First-principles data

| crystal | method | remark | thermochemical threshold energy at 0 K [eV] |
|---|---|---|---|
| the gas-phase dissociative electron attachment e⁻ + MgCl(SH) → MgCl⁻ + SH | r2SCAN-D4//ωB97X-D3(BJ) | not checked against measurements | 2.04 |
| e + B(SiH₃)₃ → SiH₃ + B(SiH₃)₂+ + 2e (dissociative ionization, gas phase) | CCSD(T)//ωB97X-D3(BJ) | not checked against measurements | 10.69 |
| gas-phase dissociative ionization e⁻ + Ru(allyl)2(CO) → Ru(allyl)2⁺ + CO + 2 e⁻ | r2SCAN-D4//ωB97X-D3(BJ) | not checked against measurements | 8.75 |
| loss of I⁻ from GeHI₃ on gas-phase electron attachment to leave neutral GeHI₂ | CCSD(T)//ωB97X-D3(BJ) | not checked against measurements | -0.44 |
| the gas-phase ion-pair formation e⁻ + Si(OH)(OEt)3 → Si(OEt)3⁺ + OH⁻ + e⁻ | PBE0-D3(BJ)//ωB97X-D3(BJ) | not checked against measurements | 9.94 |
| loss of Cl⁻ from AgCl(N₂) on gas-phase electron attachment to leave neutral Ag(N₂) | PBE0-D3(BJ)//ωB97X-D3(BJ) | not checked against measurements; a ligand is only loosely held, with no true bond | 0.11 |
| gas-phase dissociative ionization e⁻ + Re(OMe) → Re⁺ + OCH3 + 2 e⁻ | PBE0-D3(BJ)//ωB97X-D3(BJ) | not checked against measurements | 10.30 |
| the gas-phase dissociative ionization e⁻ + ScCl3(C2H4) → ScCl2(C2H4) + Cl⁺ + 2 e⁻ | CCSD(T)//ωB97X-D3(BJ) | not checked against measurements | 17.59 |
| the gas-phase dissociative ionization e⁻ + SiH2(OH2) → SiH2 + H2O⁺ + 2 e⁻ | B2GP-PLYP-D3(BJ)//ωB97X-D3(BJ) | not checked against measurements | 13.03 |
| e + Mo(CO)₃(NH₃) → CO + Mo(CO)₂(NH₃)+ + 2e (dissociative ionization, gas phase) | ωB97M-V//ωB97X-D3(BJ) | not checked against measurements; far from the other functionals; a ground state's spin is unsure | 8.44 |
| the gas-phase ion-pair formation e⁻ + GaBr3(CO) → GaBr2(CO)⁺ + Br⁻ + e⁻ | PBE0-D3(BJ)//ωB97X-D3(BJ) | not checked against measurements | 7.62 |
| gas-phase negative ion formation via e⁻ + NbCl₄ → NbCl₃⁻ + Cl | CCSD(T)//ωB97X-D3(BJ) | not checked against measurements | 1.98 |